Computed values

Sr2Au3Zn6 in P-62m was studied in r²SCAN, where its states at Fermi level with spin-orbit coupling equals 0.39 per eV per atom.
Within r²SCAN, HfTiNb in P-3m1 is found to have a states at Fermi level with spin-orbit coupling of 0.98 per eV per atom and a cohesive energy with spin-orbit coupling of 5.62 eV/atom.
CrRu5Ir6 in Cmmm was studied in r²SCAN, where its states at Fermi level with spin-orbit coupling equals 0.90 per eV per atom and its cohesive energy with spin-orbit coupling equals 6.10 eV/atom.
Within r²SCAN, FePdPt6 in P4/mmm is found to have a states at Fermi level with spin-orbit coupling of 0.94 per eV per atom.